First-principles data

CCSD(T)//ωB97X-D3(BJ) predicts that the gas-phase ligand exchange In(CH3)3 + Al(CH3)2Cl → In(CH3)2Cl + Al(CH3)3 (remark: not checked against measurements) has a ΔH of reaction at 298 K of 13.8 kJ mol⁻¹.

CCSD(T)//ωB97X-D3(BJ) gives the gas-phase protolysis Ni(CH2CHCH2)2 + HCOOH → Ni(CH2CHCH2)(HCOO) + CH3CHCH2 (remark: the same calculation in ωB97M-V missed its lab check on transition metals' reaction enthalpies; a large T1 diagnostic) a ΔH of reaction at 298 K of -39.7 kJ mol⁻¹.

r2SCAN-D4//PBE0-D3(BJ) gives the gas-phase reaction Te(NEtMe)2 → TeH(NEtMe) + MeN=CHMe (remark: not checked against measurements) an enthalpy change of the reaction at 298 K of 49.4 kJ mol⁻¹.

ωB97M-V//PBE0-D3(BJ) gives the gas-phase reaction GaH2Cl → GaH + HCl (remark: not checked against measurements) an enthalpy change of the reaction at 298 K of 177.5 kJ mol⁻¹, a ΔG (298 K, 1 bar) of 141 kJ mol⁻¹, a ΔG (500 K, 1 bar) of 116 kJ mol⁻¹ and a ΔG (700 K, 1 bar) of 92 kJ mol⁻¹.

PBE0-D3(BJ) gives the gas-phase reaction SiMe3(NMe2) + HF → SiMe2F(NMe2) + CH4 an enthalpy change of the reaction at 298 K of -154.0 kJ mol⁻¹ and a reaction entropy change at 298 K, 1 bar of -5 J/(mol K).

CCSD(T)//PBE0-D3(BJ) gives the gas-phase reaction GaH2(NHtBu) → GaH2(NH2) + Me2C=CH2 (remark: not checked against measurements) an enthalpy change of the reaction at 298 K of 63.0 kJ mol⁻¹.

ωB97M-V//PBE0-D3(BJ) predicts that the gas-phase reaction AlMe2Cl + NH3 → AlMe2(NH2) + HCl (remark: not checked against measurements) has an enthalpy change of the reaction at 298 K of 71.6 kJ mol⁻¹, a ΔG (298 K, 1 bar) of 75 kJ mol⁻¹, a ΔG (500 K, 1 bar) of 77 kJ mol⁻¹ and a ΔG (700 K, 1 bar) of 77 kJ mol⁻¹.

CCSD(T)//ωB97X-D3(BJ) gives the gas-phase reaction NbBr5 + N2H4 → Nb(NH2NH)Br4 + HBr (remark: the same calculation in ωB97M-V missed its lab check on transition metals' reaction enthalpies) a ΔH of reaction at 298 K of -46.0 kJ mol⁻¹.

ωB97M(2)//PBE0-D3(BJ) gives the gas-phase reaction InCp + NH3 → In(NH2) + CpH (remark: not checked against measurements) an enthalpy change of the reaction at 298 K of 123.0 kJ mol⁻¹.

ωB97M(2)//PBE0-D3(BJ) predicts that the gas-phase reaction IrH(PF3)4 → IrH(PF3)3 + PF3 (remark: not checked against measurements) has a molar reaction enthalpy at 298 K of 175.0 kJ mol⁻¹.

CCSD(T)//ωB97X-D3(BJ) predicts that the gas-phase formation of In(C2H5)F2 and Al(C2H5)2F from InF3 and Al(C2H5)3 via ligand exchange (remark: not checked against measurements) has a ΔH of reaction at 298 K of -176.1 kJ mol⁻¹.

CCSD(T)//PBE0-D3(BJ) predicts that the gas-phase reaction AsH2(OEt) → AsH2(OH) + C2H4 (remark: not checked against measurements) has an enthalpy change of the reaction at 298 K of 64.9 kJ mol⁻¹.

PW6B95-D3(BJ)//ωB97X-D3(BJ) predicts that the gas-phase abstraction Ru(chd)(CO)3 + OH → Ru(cyclo[CH2CHCHCHCHCH])(CO)3 + H2O (chd: 1,3-cyclohexadiene) (remark: the same calculation in ωB97M-V missed its lab check on transition metals' reaction enthalpies) has a ΔH of reaction at 298 K of -131.5 kJ mol⁻¹.

r2SCAN-D4//PBE0-D3(BJ) gives the gas-phase reaction In(OtBu) → In(OH) + Me2C=CH2 (remark: not checked against measurements) an enthalpy change of the reaction at 298 K of 63.5 kJ mol⁻¹.

r2SCAN+rVV10//PBE0-D3(BJ) gives the gas-phase reaction IrO2 → Ir + O2 (remark: not checked against measurements; spin-orbit coupling is treated only roughly) a molar reaction enthalpy at 298 K of 478.6 kJ mol⁻¹.

r2SCAN-D4//PBE0-D3(BJ) predicts that the gas-phase reaction Ru(hfac)2(CO)2 + NH3 → Ru(NH2)(hfac)(CO)2 + Hhfac (hfac: hexafluoroacetylacetonato) (remark: not checked against measurements) has an enthalpy change of the reaction at 298 K of 145.1 kJ mol⁻¹.

CCSD(T)//PBE0-D3(BJ) predicts that the gas-phase reaction AlMe2(NMe2) → AlHMe2 + MeN=CH2 (remark: not checked against measurements) has an enthalpy change of the reaction at 298 K of 186.7 kJ mol⁻¹.

rev-vdW-DF2//PBE0-D3(BJ) predicts that the gas-phase reaction AlH(CH3)F → AlF + CH4 (remark: not checked against measurements) has a molar reaction enthalpy at 298 K of 40.6 kJ mol⁻¹.

ωB97M-V//ωB97X-D3(BJ) predicts that the gas-phase reaction HfI4 + Si(NH2)(OSiH3)3 → Hf(NHSi(OSiH3)3)I3 + HI (second reactant: a molecular model of an amino group on oxide; surface modeled: silicon oxynitride) (remark: not checked against measurements; the pair has a much lower bound form, so the molecule may stay on the site instead; the new group bends back onto the metal, which a surface may not allow) has a ΔH of reaction at 298 K of -1.7 kJ mol⁻¹, a Gibbs free energy of the products relative to the reactants at 100 °C and 1 bar of 19.0 kJ mol⁻¹, a Gibbs free energy of the products relative to the reactants at 200 °C and 1 bar of 24.3 kJ mol⁻¹, a Gibbs free energy of the products relative to the reactants at 300 °C and 1 bar of 29.5 kJ mol⁻¹ and a Gibbs free energy of the products relative to the reactants at 400 °C and 1 bar of 34.6 kJ mol⁻¹.

PW6B95-D3(BJ)//ωB97X-D3(BJ) gives the gas-phase silylation Ir(acac)(CO)2 + SiHCl3 → Ir(SiCl3)(CO)2 + Hacac (Hacac: acetylacetone (enol), acac: acetylacetonate) (remark: not checked against measurements) a ΔH of reaction at 298 K of 99.2 kJ mol⁻¹.

CCSD(T)//PBE0-D3(BJ) predicts that the gas-phase reaction Al(CH3CH(CH2)CH3)2F → Al(CH3CH(CH2)CH3)(CH3CHCH2)F + CH3 (remark: not checked against measurements) has a molar reaction enthalpy at 298 K of 327.9 kJ mol⁻¹.

PBE0-D3(BJ) gives the gas-phase reaction GaH2Br → GaH + HBr (remark: not checked against measurements) an enthalpy change of the reaction at 298 K of 197.4 kJ mol⁻¹ and a reaction entropy change at 298 K, 1 bar of 122 J/(mol K).

r2SCAN+rVV10//PBE0-D3(BJ) predicts that the gas-phase reaction cyclo[C(C(CH2)(CH3))CHCHC(CH3)CHCH] → cyclo[C(C(CH2)2)CHCHC(CH3)CHCH] + H has a molar reaction enthalpy at 298 K of 343.9 kJ mol⁻¹.

PBE0-D3(BJ)//ωB97X-D3(BJ) gives the gas-phase reaction WF6 + cyclo[OSiH2OSiH2OSiH2OSiH2] → W(OSiH2OSiH2OSiH2OSiH2F)F5 (second reactant: a molecular model of a siloxane ring of four Si; surface modeled: silica) (remark: not checked against measurements) a ΔH of reaction at 298 K of -57.1 kJ mol⁻¹.